Relaxed structures from a DFT study of interstitial H near the interface of orthorhombic Hf0.5Zr0.5O2(100) on amorphous Al2O3

They can include metastable forms and reference structures, such as a clean host or a free molecule. Learned potentials proposed many of the starting structures, and made any amorphous part.

A periodic cell (Al54HHf25O181Zr25, charge -1), relaxed in r2SCAN:
286
Lattice="11.3069 0 0 0.0483 11.343 0 0 0 24.4208" pbc="T T T"
O 7.109 3.97 0.039
O 6.186 1.601 0.08
O 3.612 8.187 0.108
O 7.522 8.692 0.106
O 4.479 10.779 0.082
O 1.387 3.409 0.164
O 4.688 4.485 0.215
O 8.622 6.122 0.156
O 10.075 10.079 0.384
O 8.962 2.175 0.483
O 11.128 6.451 0.503
O 1.807 10.992 0.516
Zr 6.413 11.108 0.947
Zr 1.905 1.649 1.143
Zr 4.138 6.394 1.055
Zr 8.861 4.255 1.155
Zr 11.101 8.314 1.239
Hf 1.074 5.072 1.424
Hf 5.538 3.05 1.457
Hf 7.555 7.22 1.506
Hf 3.251 9.741 1.461
Hf 9.864 0.62 1.554
O 3.781 1.824 1.803
O 8.159 10.956 1.962
O 10.655 4.031 2.057
O 1.55 8.608 2.06
O 5.933 6.175 2.219
O 9.443 7.928 2.417
O 5.09 10.218 2.447
O 0.408 1.142 2.495
O 2.798 5.64 2.521
O 7.303 3.417 2.553
O 6.061 1.222 2.695
O 3.866 8.005 2.72
O 1.632 3.397 2.794
O 8.371 5.675 2.791
O 10.556 10.292 2.869
O 0.373 6.42 3.078
O 7.105 8.551 3.096
O 2.642 10.954 3.117
O 9.382 1.774 3.209
O 4.868 3.942 3.203
Zr 4.354 0.647 3.726
Zr 8.796 9.677 3.739
Zr 11.144 2.892 3.792
Zr 2.121 7.443 3.8
Zr 6.582 5.14 3.873
Hf 7.55 1.849 4.089
Hf 3.075 4.096 4.126
Hf 9.883 6.389 4.076
Hf 5.342 8.641 4.08
Hf 0.8 10.904 4.112
O 0.926 8.862 4.625
O 7.687 11.134 4.636
O 3.187 2.019 4.668
O 10.018 4.351 4.652
O 5.437 6.63 4.68
O 0.13 1.288 5.138
O 2.401 5.83 5.111
O 9.217 8.108 5.086
O 4.725 10.366 5.075
O 6.949 3.547 5.179
O 5.759 1.351 5.37
O 1.323 3.539 5.428
O 8.098 5.848 5.37
O 3.555 8.154 5.381
O 10.357 10.376 5.442
O 8.833 2.02 5.826
O 4.394 4.35 5.796
O 11.126 6.572 5.805
O 6.63 8.851 5.812
O 2.058 11.077 5.834
Zr 1.951 1.782 6.427
Zr 8.748 4.099 6.413
Zr 4.228 6.398 6.42
Zr 11.036 8.637 6.418
Zr 6.429 10.93 6.41
Hf 9.956 0.609 6.743
Hf 0.943 5.135 6.736
Hf 7.779 7.439 6.718
Hf 5.498 2.95 6.765
Hf 3.33 9.753 6.777
H 4.109 0.194 6.951
O 6.101 6.27 7.23
O 10.554 3.967 7.298
O 1.547 8.611 7.298
O 8.274 10.805 7.312
O 3.661 2.199 7.516
O 2.727 5.643 7.668
O 0.462 1.092 7.756
O 7.279 3.415 7.767
O 9.557 7.953 7.765
O 6.11 1.177 7.994
O 8.489 5.675 7.982
O 3.897 7.934 8.014
O 5.235 10.006 7.965
O 10.623 10.209 8.045
O 1.504 3.439 8.104
O 0.379 6.294 8.441
O 9.386 1.741 8.492
O 4.968 4.099 8.505
O 7.23 8.381 8.531
O 2.678 10.752 8.547
Zr 4.343 0.531 8.915
Zr 6.666 5.206 9.018
Zr 2.137 7.352 9.008
Zr 11.081 2.85 9.09
Zr 8.82 9.698 9.089
Hf 3.138 3.883 9.297
Hf 0.793 10.796 9.318
Hf 7.581 1.86 9.422
Hf 9.899 6.412 9.358
Hf 5.407 8.563 9.46
O 5.382 6.52 9.85
O 0.924 8.785 9.911
O 3.224 1.897 10.003
O 10.092 4.386 10.013
O 7.712 11.179 9.969
O 2.479 5.659 10.199
O 0.179 1.168 10.34
O 7.052 3.611 10.344
O 9.321 8.114 10.444
O 8.092 5.903 10.566
O 4.721 10.346 10.569
O 10.304 10.426 10.645
O 5.786 1.369 10.715
O 1.322 3.423 10.746
O 3.519 8.039 10.678
O 6.814 8.915 11.029
O 8.902 2.027 11.161
O 4.367 4.193 11.222
O 11.154 6.606 11.177
O 2.061 10.865 11.228
Zr 1.889 1.514 11.562
Zr 4.11 6.232 11.627
Zr 8.631 4.167 11.667
Zr 11.078 8.75 11.656
Zr 6.509 10.885 11.697
Hf 0.821 5.028 11.858
Hf 7.894 7.425 11.979
Hf 3.4 9.526 12.12
Hf 10.015 0.613 12.174
Hf 5.324 2.716 12.214
O 5.912 6.852 12.341
O 10.47 4.125 12.66
O 2.345 5.924 12.724
O 8.447 10.693 12.717
O 3.426 1.952 12.801
O 1.508 8.529 12.811
O 0.386 1.627 12.97
O 7.084 3.394 12.97
O 8.329 5.714 13.122
O 9.688 8.085 13.148
O 11.107 10.353 13.138
O 6.1 0.913 13.228
O 5.214 9.777 13.224
O 3.815 7.695 13.451
O 9.412 1.993 13.913
O 1.371 3.87 13.928
Al 5.629 7.819 13.89
O 7.4 8.258 13.855
O 2.873 10.452 13.906
Al 10.964 2.982 13.952
Al 2.106 7.162 14.049
O 4.408 3.823 14.135
Al 8.688 9.518 14.082
Al 2.897 2.909 14.201
Al 1.204 9.921 14.198
Al 7.901 2.741 14.367
O 0.314 6.377 14.494
Al 6.406 0.328 14.848
Al 7.683 5.758 14.761
O 5.934 6.095 14.799
Al 10.185 7.362 14.758
Al 4.224 9.951 15.005
Al 4.477 5.191 15.198
O 1.58 8.433 15.301
O 7.793 10.559 15.274
O 8.078 4.151 15.432
Al 0.966 4.962 15.409
O 2.758 5.826 15.367
O 10.035 9.058 15.426
O 6.988 1.819 15.504
O 5.272 8.523 15.505
O 2.374 2.123 15.587
O 10.8 3.873 15.598
O 0.781 10.988 15.645
O 8.926 6.606 15.755
O 5.072 11.323 15.817
Al 1.666 0.911 16.512
O 3.244 9.938 16.529
Al 11.027 9.97 16.597
Al 9.365 3.998 16.662
O 4.45 4.894 16.953
Al 6.122 8.151 17.005
Al 2.216 8.644 16.953
Al 8.224 10.305 16.967
Al 7.322 1.989 17.197
O 1.168 5.226 17.233
O 9.074 2.334 17.277
O 7.86 8.634 17.345
O 6.651 6.461 17.433
Al 2.924 5.664 17.47
O 9.826 10.911 17.456
Al 4.343 11.002 17.495
O 0.476 1.408 17.749
Al 8.559 6.888 17.681
O 7.309 0.296 17.76
O 3.092 7.385 17.778
O 0.727 9.179 17.825
O 2.787 0.628 17.865
O 6.441 3.218 17.923
Al 5.94 4.861 17.91
O 5.346 9.423 17.933
O 8.982 5.081 18.001
Al 10.119 1.217 18.192
O 10.334 7.155 18.261
Al 0.217 5.853 18.602
O 5.06 0.304 19.004
Al 1.642 1.092 19.177
O 3.107 5.349 19.299
Al 0.044 8.341 19.311
Al 6.891 0.105 19.472
O 1.213 7 19.497
Al 4.993 9.226 19.616
O 1.663 2.847 19.748
O 5.854 4.952 19.675
O 7.982 6.819 19.72
O 10.178 2.102 19.769
O 10.846 4.732 19.781
Al 3.055 7.244 19.762
O 3.214 9.209 19.839
O 4.986 7.486 19.869
Al 9.034 5.138 19.962
O 0.522 11.196 19.981
O 8.743 0.162 20.056
O 9.827 8.911 20.136
Al 3.04 3.887 20.245
O 4.437 2.841 20.321
O 8.114 3.699 20.315
Al 6.306 6.471 20.342
Al 4.44 1.087 20.444
O 6.79 1.634 20.363
Al 0.066 3.193 20.412
O 6.408 10.016 20.358
O 2.758 0.553 20.514
Al 6.263 3.384 20.462
Al 8.581 1.968 20.64
Al 2.05 10.248 20.749
Al 10.237 10.602 20.665
O 0.823 8.945 20.974
Al 8.906 7.705 21.149
O 9.313 5.994 21.568
O 3.037 7.176 21.804
O 2.503 4.3 21.936
O 4.998 0.304 21.963
O 7.739 8.718 22.039
O 0.201 2.754 22.121
O 6.42 6.264 22.076
Al 6.321 10.305 22.109
O 6.216 3.527 22.276
O 8.725 2.065 22.404
O 0.463 6.355 22.435
Al 0.272 8.115 22.413
O 2.779 10.103 22.415
O 10.294 10.578 22.416
Al 2.123 5.907 22.646
O 5.293 8.9 22.554
Al 3.589 8.56 22.804
Al 1.778 2.984 22.917
O 9.865 7.994 22.892
Al 3.636 0.148 23.104
Al 6.588 7.787 23.114
Al 10.056 5.999 23.296
O 2.725 1.608 23.381
Al 7.276 2.5 23.39
Al 10.17 2.466 23.426
Al 6.043 4.987 23.402
Al 8.845 9.591 23.413
O 7.433 10.882 23.383
O 10.028 4.223 23.77
O 0.814 8.939 23.833
Al 0.245 10.682 23.828
O 11.136 1.102 24.237
O 5.911 6.689 24.327
O 2.412 5.842 24.373

A periodic cell (Al54HHf25O181Zr25, charge -1), relaxed in r2SCAN:
286
Lattice="11.3069 0 0 0.0483 11.343 0 0 0 24.4208" pbc="T T T"
O 6.209 1.599 0.092
O 7.128 3.981 0.057
O 3.631 8.186 0.111
O 7.524 8.703 0.103
O 4.491 10.775 0.087
O 1.4 3.412 0.164
O 4.706 4.488 0.217
O 8.643 6.126 0.165
O 10.079 10.086 0.371
O 8.949 2.182 0.454
O 11.147 6.459 0.511
O 1.818 10.998 0.513
Zr 6.425 11.102 0.949
Zr 1.928 1.658 1.144
Zr 4.16 6.397 1.06
Zr 8.886 4.259 1.168
Zr 11.109 8.332 1.231
Hf 1.094 5.076 1.427
Hf 9.85 0.625 1.538
Hf 5.56 3.054 1.46
Hf 7.576 7.239 1.511
Hf 3.259 9.742 1.472
O 3.802 1.822 1.814
O 1.563 8.587 2.046
O 8.164 10.946 1.955
O 10.683 4.026 2.08
O 5.952 6.222 2.226
O 0.375 1.156 2.448
O 9.461 7.931 2.408
O 2.802 5.671 2.521
O 5.116 10.213 2.458
O 7.322 3.418 2.553
O 6.07 1.225 2.712
O 3.872 8.02 2.739
O 1.702 3.39 2.77
O 8.386 5.677 2.794
O 10.591 10.309 2.854
O 0.382 6.397 3.103
O 7.12 8.548 3.116
O 2.668 10.941 3.11
O 9.385 1.766 3.204
O 4.89 4.025 3.161
Zr 4.369 0.651 3.733
Zr 8.853 9.653 3.732
Zr 11.222 2.838 3.789
Zr 2.11 7.46 3.799
Zr 6.6 5.143 3.863
Hf 7.572 1.828 4.094
Hf 3.117 4.133 4.116
Hf 9.903 6.318 4.093
Hf 5.349 8.662 4.083
Hf 0.8 11.009 4.133
H 1.68 1.395 4.316
O 0.948 8.883 4.635
O 7.732 11.082 4.62
O 10.01 4.288 4.665
O 5.457 6.638 4.696
O 3.554 2.192 4.756
O 2.409 5.842 5.136
O 9.219 8.056 5.088
O 4.675 10.393 5.131
O 6.894 3.526 5.157
O 11.148 1.295 5.269
O 5.872 1.25 5.395
O 1.334 3.544 5.368
O 8.097 5.802 5.393
O 3.558 8.138 5.384
O 10.335 10.334 5.444
O 4.389 4.387 5.849
O 11.136 6.546 5.816
O 6.622 8.833 5.818
O 8.71 1.982 5.899
O 2.032 11.035 5.873
Zr 1.916 1.726 6.268
Zr 8.725 4.036 6.421
Zr 4.232 6.394 6.417
Zr 11.012 8.621 6.39
Zr 6.514 10.881 6.402
Hf 5.415 2.842 6.687
Hf 0.972 5.122 6.731
Hf 7.77 7.401 6.715
Hf 9.94 0.597 6.777
Hf 3.263 9.677 6.762
O 3.736 1.665 7.302
O 10.575 3.964 7.298
O 6.082 6.27 7.266
O 1.539 8.551 7.294
O 8.294 10.77 7.343
O 2.734 5.663 7.721
O 0.47 1.094 7.781
O 7.2 3.4 7.752
O 9.525 7.927 7.77
O 5.055 10.176 7.818
O 6.121 1.138 8.046
O 1.598 3.408 8.05
O 8.445 5.64 8.001
O 3.896 7.956 8.019
O 10.642 10.184 8.047
O 9.383 1.775 8.505
O 4.868 3.949 8.482
O 0.372 6.264 8.459
O 7.165 8.475 8.476
O 2.685 10.752 8.53
Zr 4.365 0.573 9.042
Zr 11.125 2.851 9.047
Zr 6.602 5.136 9.004
Zr 2.111 7.374 9.02
Zr 8.835 9.685 9.101
Hf 0.814 10.827 9.301
Hf 7.571 1.85 9.409
Hf 3.079 3.997 9.357
Hf 9.876 6.37 9.351
Hf 5.385 8.567 9.415
O 5.349 6.52 9.833
O 3.171 1.957 9.946
O 0.922 8.801 9.918
O 10.061 4.351 10.005
O 7.706 11.17 9.975
O 2.429 5.715 10.259
O 0.161 1.179 10.352
O 6.992 3.573 10.368
O 9.304 8.088 10.431
O 4.74 10.316 10.534
O 8.047 5.873 10.555
O 10.292 10.421 10.641
O 5.721 1.341 10.72
O 1.296 3.463 10.731
O 3.514 8.052 10.682
O 6.796 8.888 11.016
O 8.859 2.009 11.188
O 4.352 4.222 11.233
O 11.124 6.597 11.191
O 2.102 10.904 11.209
Zr 1.877 1.544 11.551
Zr 4.101 6.263 11.648
Zr 8.624 4.152 11.658
Zr 11.065 8.748 11.653
Zr 6.522 10.862 11.703
Hf 0.803 5.045 11.895
Hf 7.885 7.406 11.97
Hf 3.397 9.537 12.12
Hf 10.012 0.616 12.166
Hf 5.338 2.735 12.211
O 5.908 6.836 12.349
O 10.455 4.112 12.669
O 8.446 10.678 12.708
O 3.426 1.967 12.777
O 2.347 5.925 12.75
O 1.508 8.533 12.803
O 0.39 1.629 12.964
O 7.087 3.401 12.987
O 8.331 5.707 13.118
O 9.681 8.08 13.141
O 11.113 10.354 13.123
O 6.113 0.918 13.216
O 5.209 9.789 13.21
O 3.818 7.703 13.454
O 7.392 8.257 13.84
O 9.422 1.972 13.922
O 1.369 3.871 13.922
Al 5.633 7.806 13.899
O 2.87 10.45 13.906
Al 10.965 2.972 13.961
O 4.411 3.81 14.139
Al 2.109 7.166 14.06
Al 8.683 9.508 14.077
Al 2.896 2.902 14.195
Al 1.2 9.922 14.195
Al 7.915 2.732 14.37
O 0.313 6.37 14.488
Al 6.406 0.329 14.842
Al 7.69 5.737 14.762
O 5.939 6.084 14.804
Al 10.181 7.355 14.75
Al 4.221 9.952 15.007
Al 4.481 5.179 15.205
O 1.583 8.432 15.3
O 7.786 10.55 15.263
O 8.102 4.137 15.438
Al 0.97 4.957 15.412
O 2.763 5.824 15.37
O 10.039 9.052 15.411
O 6.995 1.813 15.501
O 5.274 8.523 15.504
O 2.35 2.113 15.571
O 10.812 3.86 15.607
O 0.775 10.984 15.638
O 8.92 6.607 15.748
O 5.069 11.328 15.808
Al 1.647 0.91 16.516
O 3.245 9.943 16.53
Al 11.021 9.966 16.59
Al 9.379 3.971 16.681
O 4.449 4.888 16.958
Al 6.118 8.147 17.01
Al 2.219 8.648 16.955
Al 8.216 10.298 16.958
Al 7.327 1.985 17.193
O 1.173 5.231 17.232
O 9.076 2.314 17.306
O 7.856 8.627 17.337
O 6.65 6.456 17.439
O 9.816 10.893 17.443
Al 2.928 5.67 17.474
Al 4.343 11.011 17.494
O 7.292 0.288 17.742
Al 8.563 6.884 17.676
O 0.456 1.385 17.76
O 3.104 7.391 17.773
O 0.73 9.186 17.82
O 2.786 0.642 17.858
O 6.445 3.219 17.904
Al 5.94 4.856 17.918
O 5.351 9.431 17.931
O 9.003 5.08 17.999
Al 10.099 1.177 18.249
O 10.339 7.166 18.251
Al 0.22 5.865 18.595
O 5.059 0.312 19.008
Al 1.64 1.101 19.174
O 3.118 5.359 19.301
Al 0.049 8.35 19.306
Al 6.894 0.119 19.456
O 1.222 7.013 19.485
Al 5.008 9.235 19.618
O 1.683 2.862 19.736
O 5.858 4.945 19.683
O 7.994 6.816 19.718
O 10.206 2.139 19.784
O 10.862 4.756 19.788
Al 3.066 7.253 19.764
O 3.228 9.217 19.837
O 5.003 7.493 19.864
O 8.799 0.197 19.969
Al 9.049 5.148 19.966
O 0.526 11.199 19.976
O 9.83 8.914 20.133
Al 3.061 3.895 20.245
O 4.453 2.843 20.337
O 8.12 3.714 20.312
Al 6.316 6.468 20.34
Al 4.435 1.089 20.449
O 6.82 1.636 20.36
Al 0.096 3.222 20.416
O 6.432 10.031 20.353
O 2.755 0.561 20.512
Al 6.279 3.385 20.489
Al 8.606 1.994 20.63
Al 2.059 10.253 20.748
Al 10.25 10.603 20.657
O 0.828 8.951 20.969
Al 8.916 7.706 21.152
O 9.323 5.998 21.575
O 3.044 7.187 21.8
O 2.526 4.309 21.934
O 5.001 0.303 21.961
O 7.747 8.716 22.036
O 0.233 2.774 22.12
O 6.43 6.262 22.072
Al 6.327 10.312 22.107
O 6.253 3.518 22.296
O 8.756 2.07 22.39
O 0.477 6.361 22.437
Al 0.283 8.119 22.409
O 2.79 10.108 22.413
O 10.29 10.584 22.405
O 5.301 8.903 22.544
Al 2.139 5.915 22.648
Al 3.599 8.565 22.809
Al 1.806 2.995 22.921
O 9.876 8 22.892
Al 3.645 0.148 23.114
Al 6.595 7.788 23.111
Al 10.07 6.005 23.305
O 2.748 1.617 23.388
Al 7.334 2.496 23.428
Al 10.197 2.477 23.412
Al 6.064 4.985 23.41
Al 8.851 9.597 23.405
O 7.445 10.889 23.371
O 10.049 4.228 23.779
O 0.824 8.953 23.822
Al 0.251 10.694 23.822
O 11.139 1.108 24.22
O 5.928 6.687 24.322
O 2.431 5.841 24.372

A periodic cell (Al54HHf25O181Zr25, charge -1), relaxed in r2SCAN:
286
Lattice="11.3069 0 0 0.0483 11.343 0 0 0 24.4208" pbc="T T T"
O 7.151 3.96 0.019
O 6.178 1.59 0.083
O 7.481 8.733 0.103
O 4.494 10.744 0.1
O 1.37 3.375 0.159
O 4.719 4.407 0.209
O 8.637 6.157 0.157
O 3.64 8.116 0.187
O 10.089 10.067 0.371
O 8.992 2.187 0.506
O 11.133 6.481 0.492
O 1.811 10.969 0.512
Zr 6.44 11.071 0.943
Zr 1.876 1.613 1.127
Zr 8.849 4.278 1.133
Zr 4.209 6.221 1.165
Zr 11.124 8.335 1.256
Hf 1.045 5.075 1.379
Hf 7.643 7.329 1.524
Hf 3.271 9.694 1.488
Hf 9.865 0.622 1.556
Hf 5.477 2.96 1.553
O 3.773 1.774 1.776
O 8.22 10.896 1.949
O 10.635 4.043 2.078
O 1.542 8.641 2.102
O 6.005 6.526 2.299
O 9.453 7.96 2.439
O 0.392 1.165 2.498
O 2.621 5.74 2.502
O 5.089 10.19 2.473
O 6.196 1.083 2.598
O 7.207 3.451 2.604
O 1.645 3.4 2.764
O 4.732 4.537 2.841
O 8.373 5.682 2.783
O 3.823 8.016 2.818
O 10.612 10.294 2.861
O 0.302 6.472 3.077
O 2.642 10.983 3.108
O 9.356 1.787 3.215
O 7.154 8.648 3.167
H 4.938 2.575 3.626
Zr 4.383 0.717 3.696
Zr 8.84 9.717 3.746
Zr 11.153 2.908 3.779
Zr 6.58 5.211 3.818
Zr 2.087 7.415 3.808
Hf 7.524 1.873 4.083
Hf 3.131 4.023 4.066
Hf 9.872 6.389 4.089
Hf 5.342 8.667 4.071
Hf 0.841 10.911 4.101
O 3.024 1.969 4.639
O 9.994 4.356 4.669
O 0.933 8.884 4.668
O 7.736 11.155 4.657
O 5.467 6.647 4.752
O 0.118 1.282 5.138
O 2.45 5.774 5.103
O 9.225 8.107 5.118
O 4.687 10.396 5.132
O 6.918 3.584 5.185
O 5.818 1.294 5.402
O 1.275 3.562 5.403
O 8.081 5.859 5.381
O 3.538 8.113 5.423
O 10.344 10.383 5.442
O 8.819 2.047 5.84
O 4.382 4.256 5.76
O 11.16 6.577 5.807
O 6.624 8.863 5.835
O 2.057 11.066 5.875
Zr 1.932 1.791 6.412
Zr 8.735 4.104 6.405
Zr 4.223 6.361 6.403
Zr 11.01 8.65 6.407
Zr 6.504 10.895 6.399
Hf 9.963 0.629 6.719
Hf 5.511 2.874 6.749
Hf 0.965 5.136 6.713
Hf 7.76 7.432 6.72
Hf 3.267 9.697 6.738
O 3.786 1.721 7.303
O 10.573 3.988 7.311
O 6.079 6.254 7.271
O 1.538 8.579 7.316
O 8.316 10.821 7.332
O 2.73 5.645 7.71
O 0.43 1.11 7.754
O 7.263 3.411 7.785
O 9.524 7.949 7.78
O 5.048 10.197 7.827
O 8.452 5.674 8
O 3.905 7.947 8.022
O 10.65 10.2 8.039
O 6.147 1.154 8.054
O 1.606 3.385 8.061
O 9.39 1.766 8.501
O 4.887 3.992 8.475
O 0.376 6.282 8.464
O 7.164 8.507 8.48
O 2.685 10.811 8.519
Zr 6.622 5.167 9.023
Zr 2.118 7.386 9.014
Zr 4.384 0.585 9.051
Zr 11.099 2.866 9.058
Zr 8.846 9.715 9.089
Hf 0.821 10.823 9.3
Hf 7.599 1.858 9.43
Hf 3.092 4.01 9.363
Hf 9.885 6.396 9.356
Hf 5.378 8.583 9.415
O 5.366 6.538 9.846
O 3.189 1.974 9.947
O 0.931 8.812 9.928
O 10.056 4.368 10.011
O 7.711 11.177 9.988
O 0.186 1.188 10.327
O 2.442 5.727 10.252
O 6.996 3.586 10.381
O 9.303 8.113 10.435
O 4.738 10.332 10.535
O 8.056 5.892 10.561
O 10.302 10.438 10.643
O 5.729 1.349 10.729
O 1.299 3.479 10.733
O 3.518 8.065 10.685
O 6.782 8.894 11.03
O 8.883 2.023 11.186
O 4.355 4.23 11.23
O 11.123 6.608 11.196
O 2.106 10.913 11.212
Zr 1.88 1.555 11.544
Zr 8.623 4.17 11.671
Zr 4.103 6.275 11.65
Zr 11.064 8.759 11.66
Zr 6.519 10.866 11.715
Hf 0.799 5.053 11.902
Hf 7.884 7.424 11.975
Hf 3.395 9.545 12.128
Hf 10.013 0.616 12.179
Hf 5.34 2.744 12.218
O 5.911 6.835 12.357
O 10.453 4.119 12.677
O 2.348 5.93 12.747
O 8.449 10.682 12.719
O 3.429 1.97 12.775
O 1.508 8.538 12.808
O 0.39 1.636 12.955
O 7.094 3.4 12.993
O 8.327 5.717 13.123
O 9.681 8.087 13.147
O 11.116 10.36 13.13
O 6.117 0.924 13.228
O 5.205 9.799 13.214
O 3.819 7.706 13.453
O 7.39 8.265 13.845
O 9.425 1.969 13.927
O 1.371 3.871 13.923
Al 5.632 7.803 13.905
O 2.869 10.451 13.915
Al 10.967 2.974 13.965
O 4.412 3.809 14.137
Al 2.11 7.165 14.063
Al 8.682 9.511 14.091
Al 2.896 2.9 14.197
Al 1.2 9.921 14.207
Al 7.915 2.726 14.379
O 0.312 6.368 14.485
Al 7.689 5.738 14.769
O 5.937 6.082 14.806
Al 10.182 7.356 14.757
Al 6.402 0.33 14.854
Al 4.218 9.951 15.018
Al 4.477 5.178 15.206
O 1.583 8.428 15.305
O 7.785 10.552 15.276
O 8.102 4.136 15.438
Al 0.971 4.959 15.415
O 2.761 5.822 15.364
O 10.04 9.054 15.417
O 6.996 1.812 15.514
O 5.272 8.522 15.506
O 2.35 2.105 15.568
O 10.812 3.859 15.608
O 0.774 10.982 15.648
O 8.922 6.607 15.751
O 5.066 11.325 15.82
Al 1.652 0.907 16.524
O 3.241 9.937 16.538
Al 11.02 9.965 16.602
Al 9.379 3.97 16.682
O 4.445 4.879 16.957
Al 6.116 8.14 17.013
Al 2.217 8.639 16.965
Al 8.211 10.294 16.972
Al 7.327 1.976 17.209
O 1.173 5.225 17.234
O 9.077 2.311 17.304
O 7.855 8.621 17.341
O 6.648 6.448 17.432
Al 2.928 5.66 17.488
O 9.813 10.893 17.456
Al 4.34 10.999 17.507
Al 8.56 6.878 17.691
O 7.29 0.282 17.762
O 0.459 1.381 17.764
O 3.103 7.379 17.776
O 0.726 9.175 17.824
O 2.789 0.638 17.866
O 6.44 3.209 17.916
Al 5.937 4.849 17.913
O 5.347 9.418 17.934
O 8.993 5.072 18
Al 10.104 1.181 18.245
O 10.339 7.153 18.257
Al 0.221 5.853 18.604
O 5.055 0.28 19.027
Al 1.639 1.079 19.187
O 3.11 5.343 19.308
Al 0.046 8.34 19.314
Al 6.895 0.097 19.48
O 1.221 7.002 19.492
Al 4.998 9.225 19.622
O 1.67 2.838 19.746
O 5.85 4.94 19.674
O 7.99 6.808 19.712
O 10.191 2.117 19.792
O 10.855 4.734 19.782
Al 3.063 7.243 19.783
O 3.217 9.202 19.831
O 4.994 7.482 19.867
O 8.779 0.175 20.008
Al 9.042 5.133 19.967
O 0.523 11.182 19.978
O 9.824 8.908 20.131
Al 3.05 3.873 20.244
O 4.442 2.82 20.312
O 8.112 3.699 20.313
Al 6.312 6.46 20.338
O 6.808 1.623 20.367
Al 0.082 3.201 20.424
O 6.429 10 20.363
O 2.752 0.536 20.525
Al 4.433 1.068 20.465
Al 6.265 3.372 20.464
Al 8.593 1.977 20.653
Al 10.249 10.592 20.662
Al 2.066 10.227 20.768
O 0.823 8.938 20.977
Al 8.911 7.698 21.154
O 9.323 5.988 21.568
O 3.042 7.171 21.819
O 2.517 4.28 21.93
O 5 0.273 21.97
O 0.208 2.758 22.13
O 6.438 6.237 22.061
O 7.734 8.688 22.054
Al 6.326 10.27 22.119
O 6.206 3.503 22.269
O 8.731 2.075 22.419
O 0.481 6.337 22.437
Al 0.296 8.095 22.416
O 2.799 10.065 22.433
O 10.298 10.581 22.41
O 5.294 8.87 22.574
Al 2.146 5.885 22.657
Al 1.794 2.968 22.917
O 9.88 7.997 22.87
Al 3.599 8.517 22.884
Al 3.645 0.117 23.127
Al 6.575 7.739 23.128
Al 10.066 6.013 23.295
O 7.463 10.893 23.349
O 2.728 1.581 23.373
Al 7.254 2.483 23.392
Al 10.18 2.475 23.439
Al 6.05 4.957 23.402
Al 8.856 9.601 23.392
O 10.053 4.24 23.791
O 0.829 8.925 23.835
Al 0.255 10.669 23.825
O 11.147 1.091 24.237
O 5.909 6.605 24.316
O 2.444 5.775 24.369
